Si(111), with one OH on each top Si atom, band of the O-H stretch of OH bonded to Si (one mode per cell) at the reacting site after the step O-H* + MoO2Cl2 → O-MoO2Cl* + HCl, 1.2 nm² cell by rev-vdW-DF2 (remark: an idealized termination; the product may have lower forms) → bond length averaged over the stretching bonds 0.976 Å